Ti6WO12 (R-3) by HSE06 => net magnetic moment μ 0.32 Bohr magnetons per atom
rhombohedral samarium copper oxide (SmCuO2) (R-3m), (11-20) slab, 3.6 Å slab by PBEsol => net magnetic moment μ 1.25 Bohr magnetons per atom
cubic ordered Hf0.25Zr0.75CoNiIn (P-43m) by PBEsol => net magnetic moment μ 0.19 Bohr magnetons per atom
TiAgAuGa (P4/nmm) by HSE06 => net magnetic moment μ 0.31 Bohr magnetons per atom